DFT results

crystal & case & functional & remark & calculated gap of the thin slab with its surface states (with N in the second atomic layer) [eV] & highest occupied level of the slab (with N in the second atomic layer, relative to vacuum) [eV] & lowest unoccupied level of the slab (with N in the second atomic layer, relative to vacuum) [eV] & calculated gap of the thin slab with its surface states (with N in the fourth atomic layer) [eV] & highest occupied level of the slab (with N in the fourth atomic layer, relative to vacuum) [eV] & lowest unoccupied level of the slab (with N in the fourth atomic layer, relative to vacuum) [eV] \\
\hline
H-covered 4H-SiC(000-1) & neutral N atom on Si's site, 0.98 nm² cell & HSE06-D3(BJ)//r2SCAN+rVV10 & includes a rearrangement of the surface; its k-points omit Γ, so the gap may be too wide; the dopant has lost some of that site's bonds & 2.04 & -3.58 & -1.54 & 1.81 & -3.60 & -1.79 \\